| compound | symmetry | system | theory | remark | result |
|---|---|---|---|---|---|
| cubic C | No. 227 | (110) slab, 6.3 Å film, hydrogen-capped | BLYP | - | E_surf with the bulk solid and H2 molecules as reference states -0.911 J/m^2 |
| rhombohedral PtHg2GaPb2 | No. 166 | - | r2SCAN meta-GGA | doubtful: it includes the strain energy of another functional's geometry | formation energy -0.05 eV atom⁻¹ |